Compound; System; Method; Remark; Result
β-Si3N4(0001) with 6.0 F and 6.0 NH per nm²; recoil ejection of SiF from the surface, kick 50° from the outward normal at a random open azimuth to the group SiF as a whole, which has 3 Si-N bonds to the surface and whose Si lies 1.28 Å below the highest atom, 1.50 nm² cell at 0 K; r²SCAN molecular dynamics; "not checked against measurements; it probably has to squeeze past another atom; a weaker kick sends it skimming sideways, and might free it in the end; the threshold for a recoil of one of its atoms alone could be quite different"; "minimum recoil kinetic energy needed to escape the surface 26.8 eV; ratio of the recoil energy threshold to the removal energy with atoms held fixed 2.03"
initially clean Al(100) surface with F at a coverage of 18.9 × 10¹⁴ cm⁻²; recoil ejection of F from the surface, kick along the outward normal to the F atom, which has 1 F-Al bond to the surface and lies 0.01 Å below the highest atom, 1.27 nm² cell at 0 K; r²SCAN molecular dynamics; this method missed its lab check on differences between elements' cohesive energies; "minimum recoil kinetic energy needed to escape the surface 8.92 eV; ratio of the recoil energy threshold to the removal energy with atoms held fixed 1.24"
amorphous HfO2 with 6.7 OH per nm², then modified (OH replaced by F: 5.0 per nm²); recoil ejection of HfF from the surface, kick along the outward normal to the group HfF as a whole, which has 3 Hf-O and 2 Hf-F bonds to the surface and whose Hf lies 1.91 Å below the highest atom, 1.19 nm² cell at 0 K; r²SCAN molecular dynamics; "not checked against measurements; a learned potential made the glass; the threshold for a recoil of one of its atoms alone could be quite different"; threshold recoil energy for ejection of Hf as HfF2O(OH) 16.6 eV
initially clean Mo(100) surface with F at a coverage of 1.3 × 10¹⁴ cm⁻²; recoil ejection of F from the surface, kick along the outward normal to the F atom, which has 2 F-Mo bonds to the surface and is outermost, 0.79 nm² cell at 0 K; r²SCAN molecular dynamics; "this method missed its lab check on differences between elements' cohesive energies; the fragment may still share charge with the slab where its flight was stopped"; "minimum recoil kinetic energy needed to escape the surface 5.62 eV; ratio of the recoil energy threshold to the removal energy with atoms held fixed 1.02"
rearranged form of hydroxylated hexagonal La2O3(0001), with OH; recoil ejection of OH from the surface, kick along the outward normal to the group OH as a whole, which has 2 O-La bonds to the surface and whose O lies 0.76 Å below the highest atom, 1.20 nm² cell at 0 K; r²SCAN molecular dynamics; "not checked against measurements; it probably comes clear as an ion, and the cost of making it neutral is counted; the threshold for a recoil of one of its atoms alone could be quite different"; "minimum recoil kinetic energy needed to escape the surface 5.92 eV; ratio of the recoil energy threshold to the removal energy with atoms held fixed 1.06"